{"formula": "HCOOH/Ir(111) precovered with hfac at a density of 1.9 nm⁻²", "case": "1.61 nm² cell, hfac: hexafluoroacetylacetonate", "xc": "r2SCAN+rVV10//rev-vdW-DF2", "remark": "the same calculation in rev-vdW-DF2 missed its lab check on clean surfaces", "adsorption energy, with more negative values meaning stronger binding [eV]": -1.01}
{"formula": "monoclinic-phase HfO2(-111) without adsorbates", "case": "one impact of a neutral 25 eV He atom, incident along the normal, on a line that passes 0.80 Å from O 1.2 Å below the top and 1.59 Å from Hf 1.2 Å below the top, slab at 0 K, at the moment of the greatest force on the projectile", "xc": "r2SCAN molecular dynamics", "remark": "one trajectory, not a mean", "force experienced by the projectile [eV/Å]": 44.7, "rNN(projectile–Hf) [Å]": 1.18, "depth of the impinging particle referenced to the topmost atom of the host (positive downwards) [Å]": 3.47}
{"formula": "amorphous In-Zn oxide (In:Zn = 5:1)", "case": "In atom (neighbours O at 2.06, 2.06, 2.17 and 2.17 Å; H at 1.87 Å; nearest metal Zn at 3.07 Å; 1.87 Å from the defect) at interstitial H (charge -1; as H on metal; nearest metals In at 1.9 Å, In at 2.0 Å, In at 2.8 Å, Zn at 3.0 Å and In at 3.2 Å)", "xc": "LAK ΔSCF on r2SCAN geometries", "remark": "not checked against measurements; a learned potential made the glass; usually not the lowest form at this charge; includes a lasting rearrangement of the glass; without the cell's charged background, about 0.2 eV higher per unit of positive charge", "In 3d BE shift vs. mean In BE of the defect-free film [eV]": -0.27}
{"formula": "cleavage of CH3N* into CH3* and N* on the Al/Cu-terminated (101) surface of θ-phase CuAl2", "xc": "harmonic transition-state theory on r2SCAN+rVV10//rev-vdW-DF2", "remark": "the same calculation in rev-vdW-DF2 missed its lab check on barriers; the surface itself rearranges; a lower minimum than the products' lies just after the saddle", "log10 of the reverse rate coefficient in s⁻¹ per surface site at 300 °C, for unit coverages of the reacting species": -10.0}
{"formula": "baddeleyite (ZrO2)", "case": "substitutional aluminum impurity at the zirconium site next to a substitutional aluminum impurity at the zirconium site (Al_Zr–Al_Zr), in its lowest form at each charge", "xc": "r2SCAN", "remark": "not checked against measurements", "relaxation volume in charge state 0 [Å³]": -9.0, "rate of change of formation energy with (001) in-plane biaxial tensile strain at charge 0 [meV/%]": 381, "dE_f/dε (uniaxial stress ∥ [100], tensile ε > 0, q = 0) [meV/%]": 72}
{"formula": "polar orthorhombic (Pca21) Hf0.5Zr0.5O2 with Se on 6.25% of the anion sites", "case": "stress-free, one quasi-random Hf16Zr16O60Se4 cell, uniform polarization reversal with oxygen crossing the cation planes, through Pbcm", "xc": "r2SCAN", "remark": "the same calculation in r2SCAN+rVV10 missed its lab check; real films switch at far lower fields", "homogeneous-switching coercive field from the path's steepest slope, forward [MV/cm]": 8.4, "Ec (intrinsic, max. path slope, backward) [MV/cm]": 6.9}
{"formula": "α-cristobalite SiO2(101) with a single-silanol density of 4.9 nm⁻²", "case": "band of the rock of CH3 bonded to Si (mixed with the antisymmetric Si-C stretch of CH3 bonded to Si; the 3rd highest in wavenumber of 3 such; 2 modes per cell) at the reacting site before the step O-SiMe3* + Si2Cl6 → O-Si(SiCl3)Cl2* + SiMe3Cl (earlier: SiMe3(NMe2) binds at O-H and loses NMe2 as HNMe2; SiCl3 = trichlorosilyl), 1.6 nm² cell", "xc": "PBEsol", "remark": "such values missed their lab check in r2SCAN+rVV10; less sure, as it couples to atoms that were held", "intensity-weighted harmonic frequency ΣI_iω_i/ΣI_i [cm^-1]": 641}
{"formula": "cluster of 2 Mn atoms on Al(111)", "case": "lowest flat-lying form", "xc": "r2SCAN+rVV10", "remark": "its magnetic state differs between methods", "d_min(Mn-Mn) in the cluster [Å]": 2.65, "nearest-neighbor distance to a surface Al atom [Å]": 2.58, "ms of the cluster (Hirshfeld, net) [μ_B]": 0.0, "binding energy of the cluster to the surface, relative to the free cluster in the same frozen geometry (positive if bound) [eV]": 4.12}
{"formula": "amorphous gallium zinc oxide with an atomic Ga:Zn ratio of 5:1", "case": "Ga atom (bonded to 5 O; 3.96 Å from the defect) at an O vacancy (charge 0; the missing O was bonded to 3 Ga; nearest metals Ga at 1.2 Å, Ga at 1.7 Å, Ga at 2.6 Å, Ga at 3.1 Å and Ga at 3.1 Å)", "xc": "r2SCAN", "remark": "not checked against measurements; a learned potential made the glass; includes a lasting rearrangement of the glass; with the core hole its sign may differ", "initial-state Ga 1s core-level binding energy shift relative to the Ga average in the defect-free film [eV]": 0.09, "initial-state contribution to the Ga 1s binding energy shift, referenced to the same atom with no defect present [eV]": -0.18}
{"formula": "zinc-blende AlAs", "sg": "F-43m", "case": "interstitial Cu, charge +1", "xc": "HSE06 (partly with r2SCAN force constants) + T-matrix", "remark": "not checked against measurements; the defect's scattering is probably a little low; a charged defect's resonance can depend on the cell's size", "ν_res, lowest resonant scattering frequency of phonons, sharp or broad, from phase shifts [THz]": 1.9}
{"formula": "Zn-Ti co-doped wurtzite AlN with 8.33% Zn and 8.33% Ti on the cation sites", "case": "(0001) film at -3% biaxial strain, one quasi-random Al40Zn4Ti4N48 cell, lowest unconstrained path found for polarization reversal in 48 formula units", "xc": "PBEsol", "remark": "not checked against measurements; may be too low", "ΔEsw (switching barrier) [meV per formula unit]": 89.9}
{"formula": "amorphous InGaZnO_x (In/Ga/Zn molar ratio 1/4/1)", "case": "In atom (bonded to 6 O at 2.10 to 2.32 Å), defect-free, quenched sample 4", "xc": "r2SCAN with semicore states", "remark": "such values missed their lab check, which had only other elements; a learned potential made the glass", "¹¹⁵In NMR quadrupolar coupling parameter C_Q [MHz]": 164}
{"formula": "zinc-blende ZnS", "sg": "F-43m", "case": "sulfur divacancy (Vac_S–Vac_S), charge -2, atom: S with 4 Zn at 2.30 to 2.86 Å, 3.6 Å from the defect", "xc": "r2SCAN", "remark": "the vacancy's electrons may be shared out unevenly", "ground-state partial charge on sulfur from Bader analysis [e]": -0.95, "change in S Bader charge relative to the perfect crystal [e]": -0.01}
{"formula": "CH3C(O)2CHC(C)O adsorbed on Rh(100)", "xc": "r2SCAN+rVV10//rev-vdW-DF2", "remark": "the same calculation in rev-vdW-DF2 missed its lab check", "formation energy referenced to gas-phase CH4, H2O and H2 [eV]": 6.24}
{"formula": "a single Sn adatom on Ru(0001), with a full layer of H in fcc hollows", "case": "unreacted with the surface", "xc": "r2SCAN+rVV10", "remark": "this method missed its lab check; includes the adatoms' reaction with the surface's H", "adatom adsorption energy vs. free atom, sign chosen so that positive means bound [eV]": 3.59}
{"formula": "c-BN", "case": "substitutional silicon impurity at the boron site next to a boron vacancy defect (Si_B–Vac_B), charge -1, spin 1/2, about Cs symmetry, nucleus: N with 3 B at 1.52 Å, with the most spin", "xc": "r2SCAN on HSE06 geometries", "e²Qq/h (¹⁴N) [MHz]": 2.48, "local spin population from Voronoi analysis [electrons]": 0.669}
{"formula": "amorphous In2O3", "case": "O atom (bonded to 3 In; 3.03 Å from the defect) at interstitial H (charge -1; as H on metal; nearest metals In at 1.9 Å, In at 2.0 Å, In at 2.8 Å, In at 3.0 Å and In at 3.3 Å)", "xc": "r2SCAN", "remark": "not checked against measurements; a learned potential made the glass; usually not the lowest form at this charge; without the cell's charged background, about 0.2 eV higher per unit of positive charge; with the core hole its sign may differ", "initial-state O 1s core-level binding energy shift relative to the O average in the defect-free film [eV]": -0.37, "initial-state contribution to the O 1s binding energy shift, referenced to the same atom with no defect present [eV]": -0.06}
{"formula": "Nb", "sg": "Im-3m", "case": "freestanding (111) thin film (t = 1.82 nm), 19 atomic layers, 300 K, current along [1-21]", "xc": "r2SCAN", "remark": "not checked against measurements; magnetic here, unlike the bulk, perhaps spuriously; functionals differ widely on its moments", "ballistic conductance per width G/W at -0.2 eV relative to the Fermi level [G₀/nm]": 19.0, "ballistic conductance per width G/W at -0.1 eV relative to the Fermi level [G₀/nm]": 16.4, "ballistic conductance per width G/W at +0.1 eV relative to the Fermi level [G₀/nm]": 13.8, "ballistic conductance per width G/W at +0.2 eV relative to the Fermi level [G₀/nm]": 12.5}
{"formula": "α-Al2O3", "sg": "R-3c", "case": "substitutional carbon impurity at the aluminum site next to a substitutional magnesium impurity at the aluminum site (C_Al–Mg_Al), charge +1, spin 1/2, about C1 symmetry, nucleus: C with 3 O at 1.29 to 1.30 Å, part of the defect, 2.85 Å from the atom with the most spin", "xc": "HSE06", "isotropic HFCC for ¹³C [MHz]": -0.06, "¹³C anisotropic hyperfine parameter b (A∥ = a + 2b) [MHz]": 0.83, "local spin population from Voronoi analysis [electrons]": 0.000}
{"formula": "vapor-phase oxidative insertion of the acetylacetonate complex Cu(acac) into HCl yielding CuH(acac)Cl", "case": "acac: acetylacetonate", "xc": "ωB97X-D3(BJ)", "remark": "a species has a lower, rearranged form; a species is a high-lying triplet, not what would really form", "entropy change of the reaction at 298 K and 1 bar [J/(mol K)]": -116.4, "vibrational zero-point term in ΔrH [kJ mol⁻¹]": -6.2}
{"formula": "Ga interstitial in a-Ti47N33O20", "case": "relaxed from the largest voids, mean over sites", "xc": "r2SCAN", "remark": "this method missed its lab check; a learned potential made the glass; the glass settled further at some sites; some hops end in hardly any well; single hops understate the barrier to diffusion", "lowest barrier for a single hop [eV]": 1.03, "E_sol(TS) of the lowest-barrier hop, ref. bulk Ga [eV]": 2.53}
{"formula": "B/Lu co-substituted AlN in the layered hexagonal phase, kept flat, with cation-site fractions of 4.17% and 4.17%, respectively", "case": "stress-free, one quasi-random Al44B2Lu2N48 cell", "xc": "r2SCAN", "remark": "not checked against measurements", "relative energy with respect to the wurtzite phase [meV per formula unit]": 261.4}
{"formula": "amorphous HfO2 with an amorphous La2O3 overlayer", "case": "O atom (bonded to 3 La at 2.31 to 2.36 Å; 3.9 Å from the defect's centre; 6.3 Å into the amorphous La2O3 from the interface) at an O vacancy (charge +2; 3.5 Å into the amorphous La2O3 from the interface) in a stack", "xc": "HSE06 ΔSCF", "remark": "atoms' shifts narrowly missed their lab check; one small model of the interface; includes a wider rearrangement of the stack", "O 1s binding energy shift with respect to the same atom without the defect [eV]": 0.29}
{"formula": "amorphous Hf0.5Zr0.5O2 on amorphous SiO2", "case": "O atom (bonded to 1 Si at 1.64 Å, 1 Hf at 2.21 Å and 1 Zr at 2.21 Å; 4.5 Å from the defect's centre; 0.9 Å into the amorphous Hf0.5Zr0.5O2 from the interface) at an O vacancy (charge 0; 3.1 Å into the amorphous SiO2 from the interface) in a stack", "xc": "HSE06", "remark": "one small model of the interface", "ground-state intrinsic atomic orbital (IAO) charge on the oxygen atom [e]": -0.86}